First-principles data

1. monoclinic Li2YScSe4 [P2/m, No. 10]: EV93 average ε_∞ 6.888, static refractive index n(0) averaged over directions 2.624